Relaxed structures from a DFT study of Ge on Ga's site at the threading edge (a-type) dislocation in GaN (P63mc)

They can include metastable forms and reference structures, such as a clean host or a free molecule. Learned potentials proposed many of the starting structures, and made any amorphous part.

The defect in the dipole's cell (Ga339GeN340, net moment 1 μB), relaxed in r2SCAN:
680
Lattice="27.1075 0 -0.0001 1.6682 27.6389 -0.0003 0 0 10.3674" pbc="T T T"
Ga 19.433 0.172 0.002
Ga 22.784 0.175 0
Ga 16.046 0.338 0.003
Ga 26.202 0.353 0
Ga 2.51 0.545 0.001
Ga 12.65 0.544 0.001
Ga 5.907 0.703 0
Ga 9.267 0.707 0
Ga 7.594 3.471 0
Ga 24.291 8.407 -0.001
Ga 27.402 8.517 0
Ga 19.643 11.2 -0.001
Ga 22.708 11.164 0
Ga 25.767 11.246 0.001
Ga 24.22 13.972 0.001
Ga 27.223 14.169 -0.001
Ga 22.691 16.686 -0.001
Ga 19.734 16.831 0
Ga 25.675 16.856 0.008
Ga 1.54 17.155 0.003
Ga 4.572 17.335 0
Ga 27.017 19.887 0.004
Ga 2.955 20.05 0
Ga 12.325 20.114 -0.001
Ga 6.07 20.153 0
Ga 9.204 20.173 -0.001
Ga 17.302 22.643 0.004
Ga 22.758 25.001 0.009
Ga 19.298 25.187 0.012
Ga 26.269 25.25 0.001
Ga 15.898 25.419 0
Ga 2.576 25.453 0
Ga 5.931 25.594 -0.001
Ga 9.245 25.642 -0.001
Ga 12.553 25.58 -0.001
Ga 21.255 19.636 0.074
Ga 20.531 22.337 0.069
N 24.11 19.537 1.828
N 21.16 8.389 1.948
N 24.293 8.411 1.948
N 18.036 8.456 1.947
N 27.405 8.527 1.946
N 14.948 8.602 1.945
N 3.336 8.744 1.938
N 11.934 8.816 1.934
N 6.163 9.151 1.891
N 9.119 9.2 1.884
N 19.648 11.21 1.94
N 22.709 11.173 1.94
N 25.762 11.258 1.94
N 16.619 11.357 1.94
N 1.658 11.466 1.939
N 13.627 11.561 1.937
N 4.589 11.779 1.924
N 10.693 11.835 1.92
N 7.635 11.928 1.917
N 21.19 13.954 1.93
N 24.221 13.978 1.932
N 18.19 14.108 1.935
N 27.206 14.191 1.937
N 15.208 14.32 1.937
N 3.062 14.466 1.936
N 12.231 14.537 1.933
N 6.1 14.631 1.932
N 9.183 14.653 1.931
N 22.715 16.663 1.909
N 19.742 16.836 1.929
N 25.669 16.889 1.932
N 16.777 17.08 1.936
N 1.522 17.179 1.942
N 13.779 17.269 1.937
N 4.56 17.35 1.939
N 7.643 17.419 1.939
N 10.73 17.391 1.938
N 21.341 19.58 1.948
N 18.42 19.821 1.926
N 27.01 19.884 1.938
N 15.402 19.996 1.939
N 2.956 20.059 1.941
N 12.322 20.121 1.943
N 6.069 20.156 1.944
N 9.202 20.177 1.944
N 20.515 22.465 1.939
N 24.93 22.458 1.949
N 22.786 0.149 1.969
N 19.438 0.155 1.971
N 16.038 0.326 1.966
N 26.199 0.314 1.964
N 2.506 0.509 1.964
N 12.648 0.517 1.965
N 5.904 0.681 1.969
N 9.263 0.687 1.969
N 17.813 2.93 1.964
N 21.124 2.875 1.962
N 24.44 2.913 1.963
N 0.709 3.057 1.963
N 14.451 3.086 1.963
N 4.129 3.256 1.967
N 11.047 3.286 1.968
N 7.591 3.462 1.981
N 19.515 5.634 1.957
N 22.764 5.619 1.957
N 16.253 5.725 1.959
N 26.036 5.685 1.959
N 2.256 5.84 1.962
N 12.939 5.894 1.962
N 5.675 6.112 1.973
N 9.525 6.169 1.972
N 17.3 22.63 1.958
N 28.224 22.686 1.952
N 4.371 22.832 1.953
N 14.062 22.799 1.953
N 7.609 22.904 1.953
N 10.836 22.893 1.953
N 22.776 24.984 1.984
N 19.276 25.213 1.972
N 26.266 25.206 1.966
N 2.572 25.417 1.96
N 15.89 25.398 1.962
N 5.927 25.571 1.96
N 9.241 25.624 1.961
N 12.549 25.562 1.961
Ga 22.659 18.45 2.546
Ga 19.458 2.01 2.592
Ga 22.783 2.007 2.591
Ga 16.096 2.161 2.592
Ga 26.157 2.153 2.592
Ga 2.458 2.345 2.595
Ga 12.709 2.355 2.595
Ga 5.891 2.535 2.598
Ga 9.293 2.544 2.598
Ga 21.134 4.719 2.591
Ga 17.863 4.775 2.591
Ga 24.412 4.757 2.591
Ga 0.627 4.89 2.592
Ga 14.554 4.921 2.591
Ga 4.021 5.087 2.598
Ga 11.17 5.122 2.596
Ga 7.584 5.322 2.635
Ga 19.576 7.475 2.592
Ga 22.733 7.459 2.593
Ga 25.888 7.522 2.593
Ga 16.44 7.565 2.592
Ga 1.904 7.661 2.595
Ga 13.347 7.715 2.592
Ga 4.935 7.873 2.595
Ga 10.346 7.923 2.591
Ga 21.167 10.223 2.592
Ga 24.259 10.244 2.593
Ga 18.09 10.294 2.592
Ga 15.055 10.445 2.59
Ga 27.327 10.361 2.593
Ga 3.231 10.58 2.59
Ga 12.063 10.653 2.586
Ga 6.149 10.944 2.588
Ga 9.146 10.982 2.585
Ga 19.648 13.037 2.588
Ga 22.708 12.995 2.59
Ga 25.768 13.081 2.592
Ga 16.637 13.197 2.587
Ga 1.663 13.3 2.59
Ga 13.652 13.404 2.586
Ga 4.626 13.59 2.591
Ga 10.68 13.643 2.588
Ga 7.649 13.724 2.589
Ga 21.178 15.763 2.584
Ga 24.239 15.782 2.592
Ga 18.192 15.944 2.58
Ga 27.234 16.014 2.594
Ga 15.222 16.165 2.586
Ga 3.092 16.291 2.592
Ga 6.121 16.447 2.591
Ga 12.225 16.362 2.588
Ga 9.183 16.469 2.59
Ga 19.82 18.687 2.555
Ga 25.66 18.696 2.584
Ga 16.863 18.926 2.583
Ga 1.489 19.012 2.595
Ga 13.831 19.104 2.587
Ga 4.541 19.178 2.591
Ga 7.643 19.246 2.59
Ga 10.751 19.219 2.589
Ga 18.911 21.623 2.552
Ga 26.686 21.694 2.595
Ga 15.64 21.822 2.578
Ga 2.792 21.883 2.588
Ga 6.012 21.986 2.588
Ga 9.222 22.008 2.588
Ga 12.427 21.951 2.586
Ga 20.935 24.181 2.574
Ga 24.586 24.281 2.594
Ga 17.532 24.451 2.58
Ga 28.033 24.509 2.589
Ga 14.181 24.63 2.586
Ga 4.288 24.663 2.589
Ga 7.597 24.74 2.589
Ga 10.882 24.729 2.588
Ga 22.769 26.874 2.59
Ga 19.362 27.036 2.588
Ga 26.197 27.049 2.59
Ga 2.511 27.249 2.592
Ga 15.969 27.23 2.591
Ga 5.906 27.412 2.592
Ga 12.592 27.404 2.591
Ga 9.253 27.469 2.592
Ga 7.656 8.441 2.715
Ga 23.636 21.216 2.65
N 21.137 4.733 4.55
N 17.866 4.79 4.55
N 24.412 4.775 4.55
N 19.58 7.474 4.54
N 22.733 7.46 4.54
N 25.883 7.523 4.539
N 16.45 7.559 4.537
N 1.888 7.655 4.533
N 13.369 7.702 4.531
N 4.905 7.85 4.523
N 10.385 7.894 4.519
N 7.662 8.15 4.51
N 21.168 10.213 4.534
N 24.264 10.235 4.535
N 18.086 10.278 4.533
N 27.335 10.348 4.533
N 15.05 10.423 4.532
N 3.242 10.562 4.529
N 12.057 10.633 4.525
N 6.167 10.9 4.506
N 9.134 10.942 4.501
N 19.641 13.016 4.527
N 22.715 12.98 4.528
N 25.784 13.065 4.529
N 16.621 13.17 4.528
N 1.681 13.282 4.53
N 13.637 13.379 4.528
N 4.643 13.566 4.522
N 10.666 13.62 4.52
N 7.651 13.703 4.516
N 21.182 15.737 4.518
N 24.26 15.764 4.521
N 18.169 15.905 4.519
N 27.243 16.002 4.53
N 15.207 16.139 4.529
N 3.104 16.272 4.53
N 12.212 16.342 4.528
N 6.126 16.432 4.528
N 9.178 16.454 4.527
N 22.725 18.409 4.462
N 19.761 18.605 4.49
N 25.637 18.697 4.505
N 16.856 18.899 4.528
N 1.482 18.996 4.536
N 13.826 19.087 4.534
N 4.539 19.168 4.536
N 7.641 19.238 4.535
N 10.747 19.209 4.535
N 23.528 21.285 4.504
N 18.877 21.604 4.531
N 15.64 21.817 4.542
N 2.785 21.886 4.545
N 6.008 21.99 4.544
N 9.221 22.011 4.544
N 12.428 21.952 4.544
N 19.458 2.035 4.557
N 22.787 2.032 4.557
N 16.098 2.189 4.555
N 26.16 2.186 4.554
N 2.459 2.379 4.558
N 12.708 2.386 4.559
N 5.892 2.559 4.567
N 9.291 2.567 4.567
N 0.623 4.915 4.551
N 14.561 4.94 4.55
N 4.017 5.116 4.56
N 11.175 5.147 4.559
N 7.587 5.333 4.593
N 26.665 21.697 4.55
N 20.967 24.253 4.554
N 24.595 24.308 4.562
N 17.534 24.478 4.555
N 28.03 24.531 4.554
N 14.181 24.648 4.552
N 4.285 24.683 4.552
N 10.881 24.743 4.551
N 7.596 24.755 4.551
N 22.775 26.902 4.567
N 19.367 27.074 4.558
N 26.202 27.085 4.556
N 2.512 27.282 4.555
N 15.968 27.261 4.557
N 5.907 27.438 4.557
N 12.589 27.428 4.558
N 9.253 27.49 4.558
Ga 24.058 19.573 5.145
Ga 24.89 22.465 5.145
Ga 19.434 0.183 5.186
Ga 22.787 0.18 5.183
Ga 16.038 0.353 5.188
Ga 26.202 0.353 5.184
Ga 2.509 0.544 5.184
Ga 12.649 0.544 5.185
Ga 5.907 0.703 5.184
Ga 9.266 0.706 5.184
Ga 21.123 2.893 5.182
Ga 24.442 2.938 5.182
Ga 17.811 2.951 5.182
Ga 0.71 3.089 5.182
Ga 14.453 3.111 5.182
Ga 4.131 3.29 5.182
Ga 11.049 3.317 5.181
Ga 7.594 3.471 5.184
Ga 19.516 5.641 5.18
Ga 22.763 5.628 5.181
Ga 16.257 5.733 5.177
Ga 26.033 5.697 5.179
Ga 2.251 5.853 5.175
Ga 12.947 5.903 5.172
Ga 5.68 6.135 5.171
Ga 9.524 6.199 5.168
Ga 18.037 8.446 5.182
Ga 21.159 8.383 5.183
Ga 24.292 8.405 5.183
Ga 27.403 8.515 5.184
Ga 14.953 8.585 5.181
Ga 3.332 8.723 5.182
Ga 11.946 8.793 5.178
Ga 6.2 9.095 5.162
Ga 9.096 9.145 5.156
Ga 19.641 11.194 5.183
Ga 22.709 11.159 5.184
Ga 25.77 11.24 5.185
Ga 16.61 11.336 5.181
Ga 1.671 11.444 5.182
Ga 13.62 11.538 5.178
Ga 4.614 11.75 5.176
Ga 10.678 11.807 5.174
Ga 7.641 11.903 5.173
Ga 21.183 13.932 5.183
Ga 24.229 13.956 5.186
Ga 18.173 14.081 5.181
Ga 27.223 14.168 5.183
Ga 15.194 14.297 5.178
Ga 3.085 14.442 5.181
Ga 12.217 14.515 5.179
Ga 6.114 14.614 5.18
Ga 9.18 14.637 5.179
Ga 22.715 16.642 5.185
Ga 19.715 16.785 5.181
Ga 25.676 16.881 5.177
Ga 16.767 17.058 5.178
Ga 1.539 17.157 5.183
Ga 4.572 17.336 5.183
Ga 13.772 17.251 5.181
Ga 7.648 17.409 5.182
Ga 10.727 17.378 5.182
Ga 18.437 19.793 5.187
Ga 26.996 19.871 5.179
Ga 15.412 19.982 5.183
Ga 2.955 20.052 5.185
Ga 12.327 20.114 5.183
Ga 6.071 20.153 5.183
Ga 9.205 20.174 5.183
Ga 17.306 22.642 5.184
Ga 28.218 22.701 5.175
Ga 4.371 22.845 5.181
Ga 14.074 22.806 5.182
Ga 7.612 22.914 5.182
Ga 10.843 22.9 5.182
Ga 22.769 25.024 5.195
Ga 19.273 25.246 5.199
Ga 26.265 25.248 5.185
Ga 2.572 25.45 5.183
Ga 15.895 25.42 5.185
Ga 5.93 25.594 5.183
Ga 9.245 25.641 5.183
Ga 12.553 25.579 5.183
Ga 21.297 19.27 5.297
Ga 20.397 22.561 5.29
N 26.201 0.316 7.148
N 2.507 0.51 7.147
N 12.648 0.516 7.149
N 17.813 2.93 7.147
N 21.124 2.874 7.146
N 24.44 2.913 7.147
N 0.71 3.058 7.146
N 14.452 3.085 7.147
N 19.515 5.633 7.141
N 22.764 5.619 7.141
N 16.253 5.725 7.142
N 26.036 5.685 7.142
N 2.256 5.84 7.146
N 12.939 5.894 7.145
N 21.16 8.39 7.132
N 24.293 8.412 7.132
N 18.036 8.456 7.131
N 27.405 8.527 7.131
N 14.948 8.601 7.129
N 3.336 8.744 7.122
N 11.934 8.815 7.117
N 6.163 9.151 7.075
N 9.119 9.2 7.068
N 19.648 11.211 7.124
N 22.709 11.175 7.124
N 25.761 11.259 7.125
N 16.619 11.356 7.124
N 1.658 11.466 7.123
N 13.627 11.56 7.12
N 4.589 11.779 7.108
N 10.693 11.835 7.104
N 7.635 11.928 7.1
N 21.19 13.956 7.115
N 24.219 13.983 7.118
N 18.188 14.107 7.119
N 27.206 14.19 7.121
N 15.208 14.319 7.12
N 3.062 14.466 7.119
N 12.23 14.536 7.116
N 6.101 14.631 7.115
N 9.183 14.652 7.114
N 22.71 16.683 7.109
N 19.733 16.832 7.11
N 25.671 16.893 7.116
N 16.775 17.077 7.118
N 1.524 17.178 7.123
N 13.778 17.269 7.121
N 4.561 17.35 7.123
N 7.643 17.419 7.122
N 10.73 17.391 7.122
N 21.31 19.549 7.096
N 24.103 19.532 7.066
N 18.413 19.817 7.113
N 27.01 19.882 7.125
N 15.398 19.997 7.123
N 2.959 20.059 7.127
N 12.321 20.121 7.127
N 6.07 20.156 7.128
N 9.201 20.177 7.128
N 20.508 22.455 7.117
N 24.951 22.474 7.115
N 17.297 22.63 7.132
N 28.235 22.691 7.13
N 4.374 22.833 7.135
N 14.062 22.799 7.135
N 7.61 22.904 7.136
N 10.837 22.893 7.136
N 2.574 25.419 7.143
N 15.89 25.397 7.145
N 5.928 25.571 7.144
N 9.241 25.624 7.145
N 12.549 25.562 7.144
N 22.786 0.149 7.153
N 19.438 0.154 7.154
N 16.04 0.324 7.152
N 5.904 0.681 7.152
N 9.263 0.687 7.153
N 4.129 3.256 7.151
N 11.047 3.286 7.151
N 7.592 3.462 7.165
N 5.675 6.112 7.157
N 9.525 6.169 7.156
N 22.78 24.982 7.169
N 19.279 25.21 7.16
N 26.271 25.211 7.151
Ga 19.458 2.009 7.776
Ga 22.782 2.007 7.775
Ga 16.097 2.159 7.778
Ga 26.158 2.154 7.776
Ga 2.459 2.345 7.779
Ga 12.71 2.355 7.779
Ga 5.891 2.536 7.782
Ga 9.293 2.544 7.782
Ga 21.134 4.719 7.775
Ga 17.863 4.774 7.775
Ga 24.412 4.757 7.775
Ga 0.627 4.891 7.776
Ga 14.554 4.92 7.775
Ga 4.021 5.087 7.782
Ga 11.171 5.122 7.779
Ga 7.584 5.322 7.819
Ga 19.576 7.475 7.776
Ga 22.733 7.459 7.777
Ga 25.888 7.522 7.777
Ga 16.44 7.564 7.776
Ga 1.904 7.661 7.779
Ga 13.347 7.715 7.776
Ga 4.935 7.873 7.779
Ga 10.346 7.923 7.775
Ga 21.167 10.224 7.776
Ga 24.258 10.245 7.777
Ga 18.09 10.294 7.776
Ga 15.055 10.444 7.774
Ga 27.327 10.362 7.777
Ga 3.23 10.58 7.773
Ga 12.063 10.653 7.77
Ga 6.149 10.944 7.771
Ga 9.146 10.982 7.769
Ga 19.648 13.038 7.773
Ga 22.708 12.996 7.775
Ga 25.766 13.083 7.776
Ga 16.636 13.196 7.772
Ga 1.662 13.3 7.773
Ga 13.652 13.403 7.77
Ga 4.626 13.59 7.774
Ga 10.68 13.643 7.772
Ga 7.649 13.724 7.772
Ga 21.176 15.767 7.766
Ga 24.237 15.789 7.773
Ga 18.188 15.941 7.772
Ga 27.233 16.015 7.77
Ga 15.22 16.163 7.769
Ga 3.092 16.29 7.774
Ga 6.121 16.447 7.774
Ga 12.225 16.362 7.772
Ga 9.182 16.469 7.773
Ga 22.67 18.479 7.757
Ga 19.797 18.678 7.771
Ga 25.652 18.699 7.753
Ga 16.853 18.922 7.767
Ga 1.491 19.01 7.771
Ga 13.828 19.104 7.772
Ga 4.543 19.177 7.774
Ga 7.643 19.246 7.773
Ga 10.75 19.219 7.773
Ga 23.756 21.202 7.839
Ga 18.889 21.615 7.755
Ga 26.709 21.699 7.767
Ga 15.637 21.822 7.766
Ga 2.798 21.885 7.77
Ga 6.014 21.986 7.771
Ga 9.222 22.008 7.771
Ga 12.426 21.952 7.77
Ga 20.944 24.171 7.79
Ga 24.595 24.286 7.775
Ga 17.53 24.449 7.769
Ga 28.037 24.512 7.772
Ga 14.181 24.63 7.771
Ga 4.289 24.664 7.772
Ga 7.598 24.74 7.773
Ga 10.882 24.729 7.772
Ga 22.769 26.873 7.776
Ga 19.364 27.032 7.782
Ga 26.199 27.052 7.773
Ga 15.969 27.229 7.776
Ga 2.512 27.25 7.775
Ga 5.907 27.412 7.775
Ga 12.592 27.404 7.775
Ga 9.254 27.47 7.776
Ga 7.656 8.441 7.899
N 19.458 2.028 9.742
N 22.786 2.028 9.741
N 16.101 2.18 9.74
N 26.16 2.186 9.738
N 2.459 2.38 9.741
N 12.709 2.385 9.743
N 21.136 4.732 9.734
N 17.866 4.788 9.734
N 24.411 4.775 9.733
N 0.623 4.915 9.734
N 14.563 4.937 9.734
N 4.017 5.116 9.743
N 11.176 5.146 9.743
N 19.58 7.474 9.724
N 22.732 7.461 9.724
N 25.882 7.524 9.722
N 16.451 7.559 9.721
N 1.887 7.656 9.717
N 13.37 7.701 9.715
N 4.904 7.851 9.707
N 10.386 7.894 9.702
N 7.662 8.15 9.693
N 21.168 10.216 9.718
N 24.262 10.239 9.719
N 18.088 10.281 9.717
N 15.051 10.424 9.716
N 27.333 10.351 9.717
N 3.241 10.563 9.713
N 12.057 10.632 9.709
N 6.166 10.9 9.69
N 9.134 10.942 9.685
N 19.645 13.024 9.711
N 22.713 12.988 9.712
N 25.777 13.076 9.714
N 16.626 13.174 9.713
N 1.679 13.284 9.713
N 13.637 13.378 9.712
N 4.643 13.566 9.706
N 10.666 13.619 9.703
N 7.651 13.703 9.7
N 21.182 15.758 9.697
N 24.239 15.79 9.703
N 18.184 15.919 9.709
N 27.24 16.007 9.71
N 15.208 16.136 9.713
N 3.102 16.271 9.714
N 12.212 16.341 9.712
N 6.125 16.431 9.711
N 9.177 16.453 9.711
N 22.7 18.506 9.705
N 19.794 18.634 9.696
N 25.608 18.711 9.719
N 16.844 18.889 9.709
N 1.473 18.991 9.716
N 13.822 19.086 9.718
N 4.537 19.166 9.719
N 7.639 19.237 9.719
N 10.745 19.208 9.719
N 23.707 21.215 9.704
N 18.807 21.603 9.711
N 26.705 21.702 9.728
N 15.625 21.819 9.728
N 2.796 21.884 9.728
N 6.011 21.989 9.728
N 9.22 22.011 9.727
N 12.423 21.952 9.727
N 24.602 24.289 9.746
N 17.531 24.477 9.739
N 28.035 24.534 9.737
N 14.18 24.649 9.736
N 4.287 24.683 9.735
N 10.88 24.743 9.735
N 7.596 24.755 9.735
N 19.375 27.043 9.748
N 26.202 27.084 9.74
N 2.513 27.284 9.738
N 15.968 27.26 9.74
N 5.908 27.438 9.741
N 12.589 27.429 9.741
N 9.253 27.491 9.741
N 5.892 2.56 9.751
N 9.291 2.567 9.751
N 7.587 5.333 9.776
N 20.981 24.18 9.755
N 22.776 26.889 9.752
Ga 6.2 9.095 10.345
Ga 9.096 9.145 10.34
Ge 24.067 19.542 10.338
Ga 17.812 2.948 10.366
Ga 21.122 2.89 10.366
Ga 24.44 2.937 10.365
Ga 0.71 3.089 10.366
Ga 14.456 3.107 10.365
Ga 4.131 3.291 10.366
Ga 11.05 3.316 10.365
Ga 19.516 5.64 10.364
Ga 22.762 5.628 10.364
Ga 16.258 5.732 10.361
Ga 26.032 5.697 10.363
Ga 2.251 5.854 10.359
Ga 12.949 5.902 10.356
Ga 5.68 6.136 10.354
Ga 9.525 6.199 10.352
Ga 18.038 8.448 10.365
Ga 21.159 8.385 10.366
Ga 14.954 8.585 10.364
Ga 3.331 8.724 10.366
Ga 11.946 8.792 10.362
Ga 16.612 11.339 10.364
Ga 1.67 11.445 10.366
Ga 13.62 11.537 10.362
Ga 4.614 11.75 10.36
Ga 10.679 11.807 10.358
Ga 7.641 11.903 10.357
Ga 21.184 13.949 10.365
Ga 18.178 14.093 10.364
Ga 15.195 14.296 10.362
Ga 3.085 14.441 10.366
Ga 12.217 14.514 10.363
Ga 6.114 14.613 10.364
Ga 9.181 14.636 10.362
Ga 16.769 17.054 10.363
Ga 13.773 17.25 10.364
Ga 7.647 17.409 10.366
Ga 10.727 17.378 10.365
Ga 18.42 19.793 10.357
Ga 15.408 19.983 10.366
Ga 24.971 22.479 10.366
Ga 28.241 22.708 10.365
Ga 4.377 22.845 10.366
Ga 14.068 22.806 10.365
Ga 7.613 22.914 10.366
Ga 10.841 22.9 10.366
